First-principles data

Pb4CdS5 (space group No. 87)
functional: TM
volume: 25.0 Å³ per atom

RuPt3Ni2 (space group P3m1)
functional: PBEsol
formation energy: 0.08 eV per atom

pyrite-type RuS2 (space group Pa-3), at 6 GPa
functional: PBEsol
bulk modulus: 226 GPa

ScPdGa5 (space group No. 123)
functional: LDA
volume: 16.4 Å³ per atom

AcAg2BS4 (space group No. 23)
functional: HSE06
remark: doubtful
volume: 20.1 Å³ per atom

orthorhombic MgSiN2 (space group No. 33), +2.25% isotropic strain within the (100) plane
functional: r2SCAN
lowest optical phonon at the zone centre (negative if imaginary): 217.9 cm⁻¹
mean electronic relative permittivity: 4.131
long-wavelength refractive index (mean over directions): 2.033

Ba2ZnAl7 (space group No. 115)
functional: r2SCAN
remark: doubtful
density of states within about 0.2 eV of the Fermi level: 0.299 states/eV per atom

CaLi2Zn2 (space group No. 139)
functional: HSE06
remark: without LO-TO splitting
highest zone-center phonon frequency: 352 cm⁻¹

V2CuGa (space group No. 123)
functional: PET-OMat-S (machine-learned potential)
formation energy: -0.12 eV per atom

NaRhSSe (space group No. 160)
functional: LMBJ
hole mass (harmonic mean over directions): 1.816 m_e

Al4BP5 (space group No. 119)
functional: PET-MAD-S 1.6 (machine-learned potential)
remark: without LO-TO splitting
highest zone-center phonon frequency: 641 cm⁻¹

K3RbCl4 (space group No. 65)
functional: HSE06
theoretical smallest direct gap: 6.421 eV

Ta3W4Mo (space group Pmm2)
functional: WC
density of states within about 0.2 eV of the Fermi level: 0.825 states/eV per atom

CoPt3 (space group No. 12), +1.2% isotropic strain within the (001) plane
functional: HSE06
theoretical band gap: 0.00 eV

BaSrAsI (space group No. 160), +0.8% isotropic strain within the (11-20) plane
functional: LDA
energy relative to the unstrained cell: 0.806 meV/atom
mean in-plane stress, positive in tension: 0.461 GPa

Mg2SeTe (space group R-3m), -0.5% uniaxial strain along [1-100]
functional: LAK
volume: 23.8 Å³ per atom

Al4NP2Sb (space group P-4m2)
functional: HSE06
remark: without LO-TO splitting
highest zone-center phonon frequency: 504 cm⁻¹

La2SeO (space group No. 123)
functional: PBEsol
theoretical band gap: 0.00 eV

SrAl2Bi2 (space group No. 194)
functional: PBEsol+D3
volume: 30.9 Å³ per atom

Mn2As (space group No. 129), +2% uniaxial deformation along [100]
functional: HSE06
theoretical band gap: 0.00 eV

TiMoSe2Te2 (space group No. 187)
functional: rev-vdW-DF2
density of states within about 0.2 eV of the Fermi level: 0.496 states/eV per atom

Cr3Al (space group No. 225)
functional: r2SCAN
remark: doubtful; without LO-TO splitting
highest zone-center phonon frequency: 357 cm⁻¹

AgCu2AsSe4 (space group No. 121)
functional: r2SCAN
lowest optical phonon at the zone centre (negative if imaginary): 24.21 cm⁻¹
mean lattice thermal conductivity at 300 K: 1.172 W/(m K)
lattice thermal conductivity across the c axis at 300 K: 1.248 W/(m K)
mean lattice thermal conductivity at 300 K with a single isotope of each element: 1.175 W/(m K)

Zr4CuPdAs6 (space group No. 121)
functional: PBEsol
volume: 18.1 Å³ per atom